We ran r²SCAN on InAl4P5 (I-4m2) and found that its lowest zone-centre optic mode frequency (negative when imaginary) is 73.91 1/cm, its ⟨ε$_∞$⟩ is 7.710 and its mean long-wavelength refractive index is 2.777.

When In$_2$SiZr (#139) is calculated with PET-OMat-S (machine-learned potential), the lowest zone-centre optic mode frequency (negative when imaginary) is 21.70 1/cm.

We ran r²SCAN on BaCdAg2Zn (F222) and found that its lowest zone-centre optic mode frequency (negative when imaginary) is 48.47 1/cm.

We ran GGA-PBEsol on Ag$_2$Cu$_3$Ni (#164) and found that its lowest zone-centre optic mode frequency (negative when imaginary) is 50.36 1/cm.